Computed values

Compound  Symmetry  Theory  Remark  Enthalpy of formation [eV per atom]
orthorhombic ZnAg2SiS2Te2  Fmm2, no. 42  DFT-PBEsol  -  -0.2
cubic IrVGe  F-43m, no. 216  DFT-HSE06  -  -0.7
orthorhombic SnZnAg2Ba  Imm2, no. 44  DFT-r2SCAN  -  -0.3
cubic Y4ZnMgO8  F-43m, no. 216  DFT-HSE06  -  -3.1
tetragonal VCu2S4  P-42m, no. 111  optB88-vdW  -  -0.7
tetragonal Sn2Ca2AsP  P4mm, no. 99  mBEEF  -  -0.8
SrGa4S7  C2/c  r²SCAN+D4  doubtful: it includes the strain energy of another functional's geometry  -1.2
trigonal Zn3Cd2MgTe6  P3m1, no. 156  MACE-MPA-0 (machine-learned potential)  -  -0.5